{"formula": "Cu3ZnV4O14", "sg": "P1", "xc": "r2SCAN+U", "spin splitting between the valence band edges [eV]": 0.09, "CBM offset between the two spin channels [eV]": 0.05}
{"formula": "Zn2V4O9", "sg": "P-1", "xc": "r2SCAN+U", "spin splitting between the valence band edges [eV]": 2.10, "CBM offset between the two spin channels [eV]": 1.22}
{"formula": "KCeMgBr₆", "sg": "P3̄1c, No. 163", "xc": "r2SCAN+U", "spin splitting between the valence band edges [eV]": 1.40, "CBM offset between the two spin channels [eV]": 0.84}
{"formula": "KVPS₅", "sg": "C2/m, No. 12", "xc": "r2SCAN+rVV10", "spin splitting between the valence band edges [eV]": 0.92, "CBM offset between the two spin channels [eV]": 0.67}
{"formula": "Rb₂IrTe₃O₁₂", "sg": "C2/m, No. 12", "xc": "r2SCAN meta-GGA", "spin splitting between the valence band edges [eV]": 0.25, "CBM offset between the two spin channels [eV]": 0.85}
{"formula": "CoFeCrO4", "sg": "P4122", "xc": "r2SCAN+U", "spin splitting between the valence band edges [eV]": 0.21, "CBM offset between the two spin channels [eV]": 1.11}
{"formula": "CsRbNpF6", "sg": "P-31c", "xc": "r2SCAN+U", "spin splitting between the valence band edges [eV]": 2.72, "CBM offset between the two spin channels [eV]": 0.24}
{"formula": "Ni2Mn3W(PO4)6", "sg": "P1", "xc": "r2SCAN+U", "spin splitting between the valence band edges [eV]": 1.69, "CBM offset between the two spin channels [eV]": 0.83}
{"formula": "Sr2CePuO6", "sg": "P21/c", "xc": "r2SCAN+U", "spin splitting between the valence band edges [eV]": 1.19, "CBM offset between the two spin channels [eV]": 0.03}
{"formula": "BaZnVF₇", "sg": "P2₁/c, No. 14", "xc": "r2SCAN+U", "spin splitting between the valence band edges [eV]": 2.16, "CBM offset between the two spin channels [eV]": 1.24}
{"formula": "KEuP4O12", "sg": "P21", "xc": "r2SCAN meta-GGA", "spin splitting between the valence band edges [eV]": 0.04, "CBM offset between the two spin channels [eV]": 3.84}
{"formula": "KNa₂CuF₆", "sg": "P2₁/c, No. 14", "xc": "r2SCAN meta-GGA", "spin splitting between the valence band edges [eV]": 0.62, "CBM offset between the two spin channels [eV]": 4.51}
{"formula": "RbV₂(PO₄)₃", "sg": "C2, No. 5", "xc": "r2SCAN+U", "spin splitting between the valence band edges [eV]": 0.98, "CBM offset between the two spin channels [eV]": 0.86}
{"formula": "Rb₂MnF₆", "sg": "Fm3̄m, No. 225", "xc": "r2SCAN+U", "spin splitting between the valence band edges [eV]": 0.26, "CBM offset between the two spin channels [eV]": 0.69}
{"formula": "CeOBr", "sg": "P4/nmm", "xc": "r2SCAN+rVV10", "spin splitting between the valence band edges [eV]": 3.00, "CBM offset between the two spin channels [eV]": 0.53}
{"formula": "PdGeSbO₆", "sg": "C2/c, No. 15", "xc": "r2SCAN meta-GGA", "spin splitting between the valence band edges [eV]": 0.40, "CBM offset between the two spin channels [eV]": 0.25}